Computed values

formula & symmetry & case & method & remark & result & experiment \\
\hline
orthorhombic ordered WGe$_{0.6}$Si$_{1.4}$ & Fmm2, #42 & -1% uniaxial strain along [100] & AM05 & - & density of electronic states g(E) within roughly 0.4 eV on either side of the Fermi level 0.177 states/eV per atom & - \\
monoclinic Ti$_2$NbN$_3$ & C2/m, #12 & C2/m order with 44% unlike pairs & r2SCAN & - & density of electronic states g(E) within roughly 0.4 eV on either side of the Fermi level 0.420 states/eV per atom; E − E(C2/m order, 50% unlike pairs) -8.045 meV/atom & - \\
orthorhombic SrCo$_2$O$_3$ & Cmmm, #65 & no spin & SCAN & - & density of electronic states g(E) within roughly 0.4 eV on either side of the Fermi level 0.736 states/eV per atom & - \\
orthorhombic CoNi$_3$Si$_8$ & Cmmm, #65 & +1% biaxial strain in the (001) plane & PBE & - & density of electronic states g(E) within roughly 0.4 eV on either side of the Fermi level 0.232 states/eV per atom; strain-induced change in total energy 2.275 meV/atom; average in-plane stress (tensile positive) 2.849 GPa & - \\
tetragonal CuMnSb & I$\bar{4}$m2, #119 & +2% biaxial strain in the (100) plane, other dimensions held & rev-vdW-DF2 & doubtful: the average over energy may be far from the value at the Fermi level itself, and can even change the other way & density of electronic states g(E) within roughly 0.4 eV on either side of the Fermi level 0.416 states/eV per atom & - \\
orthorhombic FeTe (iron telluride) & Cmme, #67 & -2.4% biaxial strain in the (001) plane & rev-vdW-DF2 & - & density of electronic states g(E) within roughly 0.4 eV on either side of the Fermi level 0.845 states/eV per atom; maximum local spin moment 1.737 Bohr magnetons; strain-induced change in total energy 8.993 meV/atom; average in-plane stress (tensile positive) -2.792 GPa & unstrained FeTe (P4/nmm): ordered moment = 2 μB (for Fe) \\
trigonal InBNAs & P3m1, #156 & - & LDA+SOC & doubtful: the cell's symmetry or starting geometry may have kept it from a lower structure & density of electronic states g(E) within roughly 0.4 eV on either side of the Fermi level 0.253 states/eV per atom & - \\
Ti4GeSi7 & C2 & +3.6% shear strain between [001] and [010] & PBEsol & - & density of electronic states g(E) within roughly 0.4 eV on either side of the Fermi level 0.366 states/eV per atom & - \\
trigonal Sn$_3$Mo$_3$C$_4$Ge$_2$ & P3m1, #156 & - & rev-vdW-DF2 & doubtful: the average over energy may be far from the value at the Fermi level itself, and can even change the other way & density of electronic states g(E) within roughly 0.4 eV on either side of the Fermi level 0.406 states/eV per atom & - \\
trigonal NbSiC$_2$ & P3m1, #156 & -1.5% uniaxial strain along [1-100] & AM05 & - & density of electronic states g(E) within roughly 0.4 eV on either side of the Fermi level 0.409 states/eV per atom & - \\
orthorhombic MnPdNi$_2$ & Pmmm, #47 & on the lattice of MnFeNi2 & PBE & - & density of electronic states g(E) within roughly 0.4 eV on either side of the Fermi level 1.100 states/eV per atom; maximum local spin moment 2.701 Bohr magnetons & - \\
As$_2$Cl$_2$CrV & P$\bar{6}$m2 & uniaxially strained by +0.5% along [11$\bar{2}$0] & rev-vdW-DF2 & doubtful & density of electronic states g(E) within roughly 0.4 eV on either side of the Fermi level 0.554 states/eV per atom; maximum local spin moment 0.706 Bohr magnetons; strain-induced change in total energy -4.479 meV/atom & - \\
La2BiSb3 & Aem2 & -2% biaxial strain in the (001) plane & PBEsol & doubtful & density of electronic states g(E) within roughly 0.4 eV on either side of the Fermi level 0.433 states/eV per atom; strain-induced change in total energy 8.892 meV/atom & - \\
trigonal ordered Ta$_{0.375}$Nb$_{0.625}$N & P3m1, #156 & - & PBE & - & density of electronic states g(E) within roughly 0.4 eV on either side of the Fermi level 0.102 states/eV per atom & - \\
orthorhombic Mg$_2$Cu & Fddd, #70 & -2% uniaxial strain along [010] & LDA & - & density of electronic states g(E) within roughly 0.4 eV on either side of the Fermi level 0.295 states/eV per atom & - \\
trigonal Ag$_9$InAuBi & P3m1, #156 & - & PW91 & doubtful & density of electronic states g(E) within roughly 0.4 eV on either side of the Fermi level 0.269 states/eV per atom & - \\